First-principles data

the reaction MoOCl4* → MoOCl3* + Cl* on Mo(110) precovered with 14.3 Zn per nm², 1.12 nm² cell by harmonic transition-state theory on rev-vdW-DF2 (remark: this method missed its lab check on clean surfaces' barriers; DFT didn't follow the whole path; may be too fast, as any rise to the separated fragments isn't counted) → log₁₀ of the forward rate constant kf (s⁻¹) at 200 °C 8.1, log₁₀ of the forward rate constant kf (s⁻¹) at 300 °C 8.9, log₁₀ of the forward rate constant kf (s⁻¹) at 400 °C 9.5, reactive sticking coefficient at 300 °C (log10) 0.0
step in which adsorbed CH₃C(CH₂)C(CH₂)CH₂ and adsorbed O react to give adsorbed CH₃C(CH)C(CH₂)CH₂ and adsorbed OH on Ru(10-15) by harmonic transition-state theory on rev-vdW-DF2 (remark: this method missed its lab check on barriers) → log10 of the forward reaction rate per site in s⁻¹ at unit coverages and 200 °C -4.4, log10 of the forward reaction rate per site in s⁻¹ at unit coverages and 300 °C -1.3, log10 of the forward reaction rate per site in s⁻¹ at unit coverages and 400 °C 0.8, log10 kb (s⁻¹ per site, unit coverages) at 300 °C 0.2